ThPS [P4/nmm, No. 129]
functional: r²SCAN
volume: 22 Å³/atom

MnFe2Au [Pmma, No. 51]
functional: r²SCAN
volume: 14 Å³/atom

magnesium fluorotitanate [R-3, No. 148], no spin
functional: r²SCAN
volume: 13 Å³/atom

YScH3 [Fd-3m, No. 227]
functional: r²SCAN
volume: 12 Å³/atom

LuYSnI2 [P2/m]
functional: r²SCAN
volume: 36 Å³/atom

NbO2I [Pnma, No. 62]
functional: r²SCAN+D4
volume: 20 Å³/atom

Ti5InC4 [R3m, No. 160]
functional: r²SCAN
volume: 12 Å³/atom

NaRh6Si4 [P-6m2, No. 187]
functional: r²SCAN
volume: 14 Å³/atom

Rb5Te2Br [Imm2, No. 44]
functional: r²SCAN+rVV10
volume: 52 Å³/atom

POCl2F [P21/c]
functional: r²SCAN+D4
volume: 21 Å³/atom

ScAuGa [P-62m, No. 189]
functional: r²SCAN
volume: 18 Å³/atom

Na2MnS3 [C2/m]
functional: r²SCAN
volume: 19 Å³/atom